Simulation summary

With GGA-PBEsol, we obtain for NbSi3C4 (space group P3m1) a min. optical phonon freq. at Γ (imag. as negative) of 88.40 cm-1.

With SevenNet-0 (machine-learned potential), we obtain for GeNiRuSi (space group #4) a min. optical phonon freq. at Γ (imag. as negative) of 78.91 cm-1.

Calculations on Hg3SeTe4Zn2 (space group #8) with Stillinger-Weber (force field) yield a min. optical phonon freq. at Γ (imag. as negative) of 35.78 cm-1.

With GGA-PBE, we obtain for MoSi6W2 (space group #12) a min. optical phonon freq. at Γ (imag. as negative) of 157.6 cm-1.